With PET-MAD-S 1.6 (machine-learned potential), we obtain for Fr2TlRhF6 [Fm-3m] an arithmetic mean of the Voigt and Reuss shear moduli of 18.87 GPa, an E_Hill of 49.00 GPa, a stiffness matrix element C11 of 87.79 GPa, a stiffness matrix element C12 of 16.79 GPa, a stiffness matrix element C44 of 12.01 GPa and a Poisson's ratio from the Hill-averaged bulk and shear moduli of 0.298.
With GGA-PBEsol, we obtain for FeSeS [P21/c] an arithmetic mean of the Voigt and Reuss shear moduli of 118.5 GPa, an E_Hill of 282.8 GPa, a Poisson's ratio from the Hill-averaged bulk and shear moduli of 0.193, a polycrystalline P-wave velocity of 6.973 km s⁻¹ and a polycrystalline shear wave velocity of 4.301 km s⁻¹.
With PET-MAD-S 1.6 (machine-learned potential), we obtain for ordered Sc0.875In0.125N [P4/mmm] an arithmetic mean of the Voigt and Reuss shear moduli of 154.0 GPa, an E_Hill of 366.3 GPa, a stiffness matrix element C11 of 414.5 GPa, a stiffness matrix element C12 of 76.13 GPa, a stiffness matrix element C13 of 102.8 GPa and a stiffness matrix element C33 of 373.9 GPa.
Calculations on Zn6TeS5 [P31m] with PET-OMAD-S (machine-learned potential) yield an arithmetic mean of the Voigt and Reuss shear moduli of 31.22 GPa, an E_Hill of 81.52 GPa, a maximum phonon frequency at Γ (simulation cell) of 331.8 cm⁻¹, a mixing energy relative to ZnTe and ZnS in the P63mc structure of 25.48 meV/atom, a Poisson's ratio from the Hill-averaged bulk and shear moduli of 0.305 and a polycrystalline P-wave velocity of 4.928 km s⁻¹.
Calculations on WNiAl2 [Fm-3m] with PET-OMat-S (machine-learned potential) yield an arithmetic mean of the Voigt and Reuss shear moduli of 40.30 GPa, an E_Hill of 111.7 GPa, a stiffness matrix element C11 of 195.8 GPa, a stiffness matrix element C12 of 148.4 GPa, a stiffness matrix element C44 of 57.44 GPa and a Poisson's ratio from the Hill-averaged bulk and shear moduli of 0.387.
Calculations on ZrPt4Hg4 [I4/mmm] with MACE-MPA-0 (machine-learned potential) yield an arithmetic mean of the Voigt and Reuss shear moduli of 19.52 GPa, an E_Hill of 55.97 GPa, a stiffness matrix element C11 of 186.9 GPa, a stiffness matrix element C12 of 131.1 GPa, a stiffness matrix element C13 of 118.0 GPa and a stiffness matrix element C33 of 160.8 GPa.
Calculations on FeCo5Al4 [P4/mmm] with PET-OMat-S (machine-learned potential) yield an arithmetic mean of the Voigt and Reuss shear moduli of 99.34 GPa, an E_Hill of 250.0 GPa, a stiffness matrix element C11 of 256.4 GPa, a stiffness matrix element C12 of 129.8 GPa, a stiffness matrix element C13 of 132.2 GPa and a stiffness matrix element C33 of 251.5 GPa.
With MACE-MPA-0 (machine-learned potential), we obtain for Mn2Co [I41/amd] (remark: not the ground state) an arithmetic mean of the Voigt and Reuss shear moduli of 97.79 GPa, an E_Hill of 236.6 GPa, a stiffness matrix element C11 of 211.0 GPa, a stiffness matrix element C12 of 117.5 GPa, a stiffness matrix element C13 of 93.75 GPa and a stiffness matrix element C33 of 195.5 GPa.